Cu (Fm-3m), -1.5% biaxial strain in the (001) plane
functional: DFT-PBEsol
density: 9.444 g/cm³
mean distance to the nearest neighbour: 2.481 Å
shortest distance from Cu to its first shell of neighbours: 2.481 Å
longest distance from Cu to its first shell of neighbours: 2.524 Å
strain normal to the (001) plane: 1.903 %
lab value: unstrained Cu (Fm-3m): density 8960 kg/m³ (at STP)

cubic LiGaGe (No. 216)
functional: DFT-PBEsol
density: 4.737 g/cm³
mean distance to the nearest neighbour: 2.571 Å
lattice constant a: 5.938 Å
mean distance from the Ga site to its 4 nearest neighbours: 2.571 Å
lab value: LiGaGe (hexagonal, P63mc): density 4.84 g/cm³ (from lattice constants)

cubic Li4Zn3CdAs4 (No. 215)
functional: DFT-PBEsol
density: 4.954 g/cm³
mean distance to the nearest neighbour: 2.559 Å
lattice constant a: 5.974 Å
mean distance from Zn to its 4 nearest neighbours: 2.560 Å
mean distance from Cd to its 4 nearest neighbours: 2.672 Å

TiV2B6 (R-3m)
functional: DFT-PBEsol
density: 5.020 g/cm³
mean distance to the nearest neighbour: 1.918 Å
lattice constant a: 5.185 Å
lattice constant c: 9.146 Å
mean distance from Ti to its 12 nearest neighbours: 2.306 Å
mean distance from V to its 12 nearest neighbours: 2.304 Å